DFT results

| Crystal | Case | Functional | Remark | B–Si nearest-neighbour bond length for charge +3 [angstrom] |
|---|---|---|---|---|
| C40 MoSi2 | interstitial boron atom (B_i) | r2SCAN | this charge state isn't settled | 1.98 |